Simulation summary

According to r²SCAN, the (103) facet of LiNi₂P₂ (space group I4/mmm) (non-spin-polarized) has a workfunction of 4.5 eV.

According to r²SCAN, the (213̄0) facet of Sc₂Al (space group P6₃/mmc) has a workfunction of 3.7 eV.

At the r²SCAN level, the (100) facet of Ti₃Ge₂ (space group P4/mbm) shows a workfunction of 3.8 eV.

According to r²SCAN, the (111) surface of W5Si3 (space group I4/mcm) has a workfunction of 4.5 eV.

According to r²SCAN, the (101) surface of GdMnAl4 (space group Pmma) has a workfunction of 3.7 eV.

According to LDA, the (010) facet of Nb₃N (space group Pnma) has a workfunction of 4.0 eV.

At the r²SCAN level, the (0001) facet of Sc₅Pt₃ (space group P6₃/mcm) shows a workfunction of 3.2 eV.

At the r²SCAN level, the (101̄2) facet of Lu₅Ga₃ (space group P6₃/mcm) shows a workfunction of 3.7 eV.

According to r²SCAN, the (0001) facet of Zr₃Ti₂Ga₃ (space group P6₃/mcm) has a workfunction of 3.5 eV.

According to r²SCAN, the (213) surface of VNi (space group I41/amd) has a workfunction of 4.0 eV.

According to r²SCAN, the (001) facet of Fe₂Ir (space group Cmcm) has a workfunction of 5.0 eV.

According to r²SCAN, the (001) facet of CuIn₃ (space group P2₁/m) has a workfunction of 4.1 eV.

According to RPBE, the (110) facet of Pd₃Sn₂Sb (space group Cmcm) has a workfunction of 4.4 eV.

According to r²SCAN, the (101̄0) facet of Nb₅Si₃N (space group P6₃/mcm) has a workfunction of 4.7 eV.

At the r²SCAN level, the (0001) facet of hcp Hf (space group P6₃/mmc) shows a workfunction of 4.5 eV. In the lab, Hf (hcp, P63/mmc) shows a work function of 3.9 eV (photoemission).

At the r²SCAN level, the (213̄1) facet of BaPd₅ (space group P6/mmm) shows a workfunction of 3.9 eV.

At the r²SCAN level, the (113) facet of Y₂RhGa₈ (space group P4/mmm) shows a workfunction of 4.2 eV.

At the r²SCAN level, the (100) facet of LaHo₂Si₄ (space group Immm) shows a workfunction of 3.5 eV.

At the r²SCAN level, the (100) surface of Fe2Al3Si3 (space group P21/c) (no spin) shows a workfunction of 4.3 eV.

According to r²SCAN, the (131) surface of CeRhZn2 (space group Cmcm) has a workfunction of 3.2 eV.

At the r²SCAN level, the (130) facet of Zr₃GaN (space group Cmcm) shows a workfunction of 3.8 eV.

At the r²SCAN level, the (001) surface of Zr8Pd3In (space group P4/mmm) shows a workfunction of 4.2 eV.

According to r²SCAN, the (100) facet of BaAl₄ (space group I4/mmm) has a workfunction of 3.4 eV.

According to r2SCAN+rVV10, the (101̄2) facet of La₄Pt₃Te (space group P6₃/mmc) has a workfunction of 3.2 eV.

At the r²SCAN level, the (110) facet of La₃SnO₂ (space group I4/mmm) shows a workfunction of 2.0 eV.

At the r²SCAN level, the (012) surface of WCoSi (space group Pnma) shows a workfunction of 4.6 eV.

According to r²SCAN, the (100) facet of ZrTa₂Al₄ (space group I4/mmm) has a workfunction of 4.4 eV.

At the r2SCAN+rVV10 level, the (111) facet of MgNi₂ (space group Fd3̄m) shows a workfunction of 3.5 eV.

According to GGA-PBEsol, the (131) facet of ThFe₂SiC (space group Cmcm) (non-spin-polarized) has a workfunction of 3.8 eV.

At the r²SCAN level, the (213) facet of HfMoAl (space group Imma) shows a workfunction of 3.9 eV.

According to r²SCAN, the (112) facet of MnGaGe (space group P4/nmm) has a workfunction of 4.3 eV.

According to r²SCAN, the (210) facet of V₆CoSi (space group Pm3̄) (non-spin-polarized) has a workfunction of 4.3 eV.